Computed values

1. Li2AgAuPd2O4 (Pmm2), ε_biax = +2% in the (100) plane: PW91 computed band gap 0.25 eV